First-principles data

PdNi2Al in P4/mmm, -1% uniaxial strain along [001] by DFT (LDA) → density of states within about 0.2 eV of the Fermi level 1.051 states/eV per atom, mean Fermi velocity 2.407 10⁵ m/s, spin polarisation near the Fermi level -20.49 %, largest spin moment on one atom 0.208 μB
211 MAX phase AlCV2, -1% uniaxial deformation along [11-20] by DFT-PBEsol → density of states within about 0.2 eV of the Fermi level 0.547 states/eV per atom, energy relative to the unstrained cell 1.259 meV/atom, uniaxial stress, positive in tension -3.313 GPa
Ag2CuIn in I4/mmm, #139 by DFT (LDA) → density of states within about 0.2 eV of the Fermi level 0.308 states/eV per atom
MgNi2Ga in P4/mmm, on the lattice of MgPt2Ga by DFT-r2SCAN → density of states within about 0.2 eV of the Fermi level 0.535 states/eV per atom, mean Fermi velocity 4.824 10⁵ m/s, largest spin moment on one atom 0.000 μB
Hf2RhRu in Fm-3m, #225 by SCAN → density of states within about 0.2 eV of the Fermi level 0.727 states/eV per atom
Ir2VZn in P4/mmm, #123, +1% equibiaxial strain in (001) by DFT-HSE06 → density of states within about 0.2 eV of the Fermi level 0.457 states/eV per atom, mean Fermi velocity 6.039 10⁵ m/s, energy relative to the unstrained cell 2.732 meV/atom, mean in-plane stress, positive in tension 3.478 GPa
NbSi4Ti2Zr in Pm, #6 by DFT-PBEsol → density of states within about 0.2 eV of the Fermi level 0.461 states/eV per atom, shear modulus (Hill average) 102.8 GPa, Young's modulus (Hill average) 255.2 GPa, Poisson's ratio (Hill average) 0.241, longitudinal speed of sound in a polycrystal 7.548 km/s, transverse speed of sound in a polycrystal 4.409 km/s
AuNZr3 in Pm-3m, #221 by DFT-r2SCAN → density of states within about 0.2 eV of the Fermi level 0.592 states/eV per atom